{"formula": "kesterite-type Cu2MgSnSe4", "xc": "HSE06 + SOC", "intrinsic carrier density at 600 K [cm⁻³]": 2.6e+15, "intrinsic carrier density at 900 K [cm⁻³]": 1.2e+17}